We ran r2SCAN+rVV10 on HfO$_{2}$(010) [Pbca] deposited on BiGaO$_{3}$(001) and found that its work of separation is 2.03 J/m², its shortest distance across is 1.95 Å and its interface dipole is -0.49 eV.